Computed values

1. tetragonal AsCoZr (#129): PBEsol+DMFT highest long-lived on-site d-electron moment in the paramagnetic (PM) phase 0.255 μ_B, largest instantaneous d-electron local moment 1.466 μ_B, effective mass enhancement 1.318
2. Nb4Ta3Mo2 (P-3m1): r²SCAN (remark: doubtful) mean density of states in a window of roughly ±0.2 eV centred on E<sub>F</sub> 0.991 states/eV per atom
3. rhombohedral Co<sub>6</sub>Mo<sub>7</sub> (#166): PBEsol mean density of states in a window of roughly ±0.4 eV centred on E<sub>F</sub> 1.044 states/eV per atom
4. Ir21B6Sn2 (Fm-3m): MACE-MPA-0 (machine-learned potential) v<sub>L</sub> (polycrystal) 4.714 km s⁻¹, transverse elastic wave velocity in the polycrystal 2.054 km s⁻¹, elastic-constant Debye temperature T<sub>D</sub> 293.2 K
5. monoclinic Cu<sub>3</sub>Ni<sub>7</sub> (#12): LDA net magnetic moment μ 0.30 Bohr magnetons per atom [experimental value: Cu0.3Ni0.7 (alloy): saturation moment per atom 0.17 μB (150 K, 23.4 nm thick film, at 4.5 kOe, polarized neutron reflectometry)]
6. trigonal MgPb<sub>5</sub>Se<sub>2</sub>Te<sub>4</sub> (#156): r²SCAN harmonic average of the effective mass of holes over crystal directions 0.256 m₀, elastic modulus C<sub>11</sub> 42.85 GPa, elastic modulus C<sub>12</sub> 45.93 GPa, elastic modulus C<sub>13</sub> 10.04 GPa, elastic modulus C<sub>33</sub> 94.34 GPa
7. TaAg3 (I4/mmm), on the lattice of TaPd3: EAM (force field) elastic modulus C<sub>11</sub> 216.7 GPa, elastic modulus C<sub>12</sub> 257.4 GPa, elastic modulus C<sub>13</sub> 171.5 GPa, elastic modulus C<sub>33</sub> 225.5 GPa, elastic modulus C<sub>44</sub> 78.03 GPa
8. tetragonal Ge<sub>2</sub>SmZn<sub>2</sub> (#139): TM net magnetic moment μ 1.18 Bohr magnetons per atom
9. tetragonal bismuth oxyselenide (#139), -2.4% axial strain in the [100] direction: PET-OMat-S (machine-learned potential) ΔE vs. the undeformed cell 3.706 meV atom⁻¹, applied uniaxial stress (σ > 0 for tension) -2.436 GPa
10. monoclinic C<sub>6</sub>H<sub>8</sub>N<sub>2</sub> (#14): r2SCAN+D3(BJ) harmonic average of the effective mass of holes over crystal directions 1.719 m₀
11. C5H5BrClN (Pca21), at 2 GPa: PBEsol+D3 conduction-band effective mass 3.52 m₀
12. CdHg3Te4 (R3m): SevenNet-l3i5 (machine-learned potential) atomic volume 36.8 A^3/atom